Computed values

With rev-vdW-DF2, we obtain for a 2D form of Sn3Se2S4 (space group P-1, #2) (2-layer-thick film) (remark: doubtful) an electron effective mass m* of 0.36 m_0.
Calculations on Mg4SnGeO8 (space group Cm) with WC yield an electron effective mass m* of 0.31 m_0.
Calculations on a 2D form of Cu2TeBr6 (space group R-3, #148) (2-layer-thick film) with HSE06+D3 yield an electron effective mass m* of 0.51 m_0.
With r2SCAN+rVV10, we obtain for a 2D form of TiSnPtS6 (space group R3, #146) (3-layer-thick film) an electron effective mass m* of 0.99 m_0.
With GGA-PBEsol, we obtain for Cs2KI3 (space group P-3m1, #164) an electron effective mass m* of 0.33 m_0.
With r²SCAN, we obtain for NaSr2Pb2B3N6 (space group Fmmm, #69) an electron effective mass m* of 0.48 m_0.
With r²SCAN, we obtain for Ga2Se2S3 (space group Cm, #8) (remark: doubtful) an electron effective mass m* of 0.71 m_0.
With vdW-DF, we obtain for a 2D form of tin(II) oxide (space group Pca21, #29) (1L nanosheet) an electron effective mass m* of 0.72 m_0.
Calculations on Ba2Sr2O3 (space group Cmm2, #35) with r²SCAN (remark: doubtful) yield an electron effective mass m* of 0.35 m_0.
Calculations on a 2D form of La2GeI2 (space group R-3m, #166) (1L nanosheet) with r2SCAN+D3(BJ)-ATM yield an electron effective mass m* of 0.31 m_0.
Calculations on a 2D form of Sn2PtS6 (space group C2/m, #12) (2-layer-thick film) with GAM yield an electron effective mass m* of 0.73 m_0.
With WC, we obtain for Lu2Cu2SrPbSe6 (space group Amm2, #38) (remark: doubtful) an electron effective mass m* of 0.54 m_0.